Ni2AgSn2 (P3m1) by PBEsol => mean atomic volume 16.6 Å³ per atom